Si self-diffusion along the Σ9 (221)[1-10] symmetric tilt grain boundary in diamond-cubic Si, defect charge 0; HSE06 (remark: not checked against measurements); formation energy of the Si self-interstitial 3.01 eV